| crystal | symmetry | system | theory | result |
|---|---|---|---|---|
| Rh3S8 | R-3 | - | r²SCAN | optical reflectance for 633 nm light 46 %; localized surface plasmon resonance quality factor −ε1/ε2 at 633 nm 0.00; reflectance contrast between polarisations at 633 nm 10 points |
| MgGa₂As₂S₄ | P3̄m1 | - | r²SCAN+rVV10 | atomic volume 21.8 Å^3/atom |
| UO₂Br₂ | I4/mmm | temperature: 600, doping: 20 | a constant relaxation time in r²SCAN with spin-orbit coupling | n-type Seebeck coefficient S (CRTA, n = 10²⁰ cm⁻³, T = 600 K) -353 μV/K; Seebeck coefficient at 600 K and a hole concentration of 10²⁰ cm⁻³ in the constant relaxation time approximation 216 μV/K |
| LiReO₄ | F4̄3m | - | r²SCAN | theoretical electronic band gap 4.90 eV |